According to HSE06 on r2SCAN geometries, a Ga atom (bonded to 4 O; to 5 O without the defect; 2.51 Å from the defect) at an O vacancy (charge 0; the missing O was bonded to 3 Ga; nearest metals Ga at 1.4 Å, Ga at 1.7 Å, Ga at 2.5 Å, Ga at 3.3 Å and Ga at 3.4 Å) in non-crystalline Ga2O3 (remark: such values missed their lab check; a learned potential made the glass) has a quadrupole coupling C_Q of ⁷¹Ga of 15.0 MHz.

According to LAK on r2SCAN geometries, a Ga atom (bonded to 4 O; 3.97 Å from the defect) at an O vacancy holding one H (charge -1; as H on metal; the missing O was bonded to 3 Ga; nearest metals Ga at 2.0 Å, Ga at 2.2 Å, Ga at 2.2 Å, Ga at 3.4 Å and In at 3.5 Å) in indium gallium oxide (amorphous, 1 In per 5 Ga) (remark: such values missed their lab check; a learned potential made the glass; it may ionize in a larger cell; metals trap two of the electrons, and in HSE06 such forms are almost never as stable as charge +1) has a quadrupole coupling C_Q of ⁷¹Ga of 15.9 MHz.

At the DFT (r2SCAN) level, a Ga atom (bonded to 5 O; 3.65 Å from the defect) at an O vacancy (charge +2; the missing O was bonded to 2 In and 2 Zn; nearest metals Zn at 2.2 Å, In at 2.2 Å, Zn at 2.6 Å, In at 2.6 Å and Ga at 3.3 Å) in amorphous indium gallium zinc oxide with an atomic ratio of In:Ga:Zn = 5:1:6 (remark: such values missed their lab check; a learned potential made the glass) shows a quadrupole coupling C_Q of ⁷¹Ga of 18.3 MHz and a field-gradient asymmetry η of 0.29.

At the HSE06 on r2SCAN geometries level, a Ga atom (bonded to 5 O; to 4 O without the defect; 3.65 Å from the defect) at interstitial H (charge -1; as H on metal; nearest metals Zn at 1.6 Å, Zn at 1.7 Å, Ga at 2.5 Å, Zn at 2.5 Å and Ga at 3.0 Å) in amorphous In-Ga-Zn oxide (In:Ga:Zn = 2:1:3) (remark: such values missed their lab check; a learned potential made the glass; usually not the lowest form at this charge) shows a quadrupole coupling C_Q of ⁷¹Ga of 8.2 MHz.

According to DFT (r2SCAN), a Ga atom (bonded to 5 O; 3.91 Å from the defect) at interstitial H (charge -1; as H on metal; nearest metals Zn at 1.6 Å, Ga at 1.7 Å, Ga at 3.2 Å, Ga at 3.5 Å and Zn at 3.6 Å) in amorphous In-Ga-Zn oxide (In:Ga:Zn = 2:3:1) (remark: such values missed their lab check; a learned potential made the glass; usually not the lowest form at this charge; the sign means little, as η is near 1) has a quadrupole coupling C_Q of ⁷¹Ga of -17.2 MHz and a field-gradient asymmetry η of 0.93.

According to LAK on r2SCAN geometries, a Ga atom (bonded to 5 O at 1.85 to 2.26 Å) in amorphous indium gallium zinc oxide with an atomic ratio of In:Ga:Zn = 1:4:1 (pristine structure from quench run 3) (remark: such values missed their lab check; a learned potential made the glass) has a quadrupole coupling C_Q of ⁷¹Ga of -18.0 MHz.

According to LAK on r2SCAN geometries, a Ga atom (bonded to 4 O at 1.82 to 1.88 Å) in gallium zinc oxide (amorphous, 1 Ga per 2 Zn) (pristine structure from quench run 5) (remark: such values missed their lab check; a learned potential made the glass) has a quadrupole coupling C_Q of ⁷¹Ga of 13.2 MHz.

At the LAK on r2SCAN geometries level, a Ga atom (bonded to 5 O; 3.57 Å from the defect) at an O vacancy holding one H (charge +1; as H on metal; the missing O was bonded to 2 In and 1 Ga; nearest metals In at 2.0 Å, Ga at 2.0 Å, In at 2.1 Å, Ga at 3.2 Å and Zn at 3.6 Å) in amorphous In-Ga-Zn oxide (In:Ga:Zn = 2:1:2) (remark: such values missed their lab check; a learned potential made the glass; includes a lasting rearrangement of the glass; the sign means little, as η is near 1) shows a quadrupole coupling C_Q of ⁷¹Ga of -16.8 MHz.